Computed values

compound; space group; system; functional; remark; ¹⁷O isotropic hyperfine coupling constant [MHz]; b(¹⁷O) in A∥ = a + 2b [MHz]
α-quartz SiO2; P3221; Zr on Si's site next to a vacancy of O, charge -1, spin 1/2, about C1 symmetry, nucleus: O with 1 Si at 1.58 Å and 1 Zr at 2.01 Å, 2.01 Å from the atom with the most spin; r²SCAN on HSE06 geometries; in a test radical the isotropic part was over 25% off the all-electron value; -6.53; -4.68